Calculated properties

| crystal | case | method | remark | result |
|---|---|---|---|---|
| amorphous InGaZnO4 quenched at 3 K/ps | Ga atom (bonded to 5 O; 3.15 Å from the defect) at an O vacancy holding one H (charge +1; as H on metal; the missing O was bonded to 3 In and 1 Zn; nearest metals Zn at 2.0 Å, In at 2.0 Å, In at 2.7 Å, In at 3.1 Å and Ga at 3.3 Å) | DFT (r2SCAN) | such values missed their lab check; a learned potential made the glass | ⁷¹Ga C_Q 15.6 MHz; EFG asymmetry parameter η 0.19 |
| a-SiO2 after densification | one Cl2 molecule, at one cell's bottleneck, in a ring of 9 Si and 9 O atoms, centred 1.81 Å from the nearest atom of the undisturbed glass, closest contact Cl to O 2.54 Å | r2SCAN+rVV10 | not checked against measurements; the glass is a bond-switching model; for the intact gas, which may also react with the glass | bottleneck energy of the easiest permeation path through the glass, relative to the permeant in vacuum 3.25 eV; overall diffusion barrier along the optimal minimum-energy path (MEP) through the glass, referenced to the lowest-energy site 3.02 eV; ΔE_ZPE for the barrier to permeation 0.05 eV |